Computed values

Q: What does DFT-r2SCAN give for AlB$_2$Ni$_2$ (space group Cmmm)?
A: The cell volume per atom is 9.1 A^3/atom.